Computed values

formula	space group	case	functional	remark	full width at half maximum of the emission band at 0 K for hole capture at charge -2 [eV]
monoclinic hafnium(IV) oxide	P2$_{1}$/c, #14	N in an interstitial position ($\mathrm{N_{i}}$), total magnetization (μB): 0 for q = -1, 1 for q = -2	HSE06	one charge is never the lowest (negative U); one vibration describes it poorly; the host also self-traps holes; such values missed their lab check	0.56